Calculated properties

r²SCAN gives VTiCN (No. 160) (remark: without LO-TO splitting) a maximum zone-center phonon frequency (no LO-TO splitting) of 717 cm^-1.

GGA-PBEsol gives Li2BaSiO4 (No. 121) (remark: without LO-TO splitting) a maximum zone-center phonon frequency (no LO-TO splitting) of 842 cm^-1.

GGA-PBEsol predicts that L1₁-ordered PtCu (pressure: 3 GPa) (remark: without LO-TO splitting) has a maximum zone-center phonon frequency (no LO-TO splitting) of 253 cm^-1.

r²SCAN predicts that FeIr7 (No. 225) (pressure: 5 GPa) (remark: not the ground state; without LO-TO splitting) has a maximum zone-center phonon frequency (no LO-TO splitting) of 220 cm^-1.

GGA-PBEsol gives InGaS2Se (No. 8) (+0.75% (001) biaxial strain) (remark: without LO-TO splitting) a maximum zone-center phonon frequency (no LO-TO splitting) of 319 cm^-1.

AM05 predicts that B2 CoZr (Pm-3m) (remark: not the ground state; without LO-TO splitting) has a maximum zone-center phonon frequency (no LO-TO splitting) of 184 cm^-1.

HSE06 gives CaZn2Al2 (No. 123) (remark: without LO-TO splitting) a maximum zone-center phonon frequency (no LO-TO splitting) of 300 cm^-1.

LDA predicts that MgHf2Sn (No. 123) (remark: without LO-TO splitting) has a maximum zone-center phonon frequency (no LO-TO splitting) of 271 cm^-1.

SevenNet-l3i5 (machine-learned potential) gives PrTeF (P4/nmm) (remark: without LO-TO splitting) a maximum zone-center phonon frequency (no LO-TO splitting) of 243 cm^-1.

r²SCAN+D3(BJ) gives AcScSeO6 (P312) (on the lattice of AcScTeO6) (remark: without LO-TO splitting) a maximum zone-center phonon frequency (no LO-TO splitting) of 654 cm^-1.

GGA-PBEsol gives InPS3Se (No. 1) (remark: without LO-TO splitting) a maximum zone-center phonon frequency (no LO-TO splitting) of 536 cm^-1.

r²SCAN gives CsYSe2 (No. 164) (remark: without LO-TO splitting) a maximum zone-center phonon frequency (no LO-TO splitting) of 207 cm^-1.

SOGGA predicts that ZrRu3C (No. 221) (remark: without LO-TO splitting) has a maximum zone-center phonon frequency (no LO-TO splitting) of 563 cm^-1.

HSE06 gives SrGaN (No. 129) (-3% uniaxial deformation along [100], cell otherwise fixed) (remark: without LO-TO splitting) a maximum zone-center phonon frequency (no LO-TO splitting) of 721 cm^-1.

GGA-PBEsol gives InSb2Te (No. 2) (-1.5% biaxial strain parallel to (010), zero out-of-plane strain) (remark: without LO-TO splitting) a maximum zone-center phonon frequency (no LO-TO splitting) of 156 cm^-1.

r²SCAN gives In4PAsSb2 (No. 160) (pressure: 1.5 GPa) (remark: without LO-TO splitting) a maximum zone-center phonon frequency (no LO-TO splitting) of 308 cm^-1.